We ran r2SCAN+rVV10 on monoclinic indium monoselenide (space group C2/m) and found that its volume per atom is 27 Å^3/atom. We ran WC on PdPtSi₂ (space group Pmn2₁) and found that its volume per atom is 15 Å^3/atom. We ran GFN1-xTB (tight binding) on ordered Sn₀.₃₁₂₅Ge₀.₆₈₇₅ (space group Pmm2) (-0.75% biaxial strain in the (010) plane) and found that its volume per atom is 26 Å^3/atom. When NiMgO₂ (space group R-3m) is calculated with GGA-PBE, the volume per atom is 9 Å^3/atom.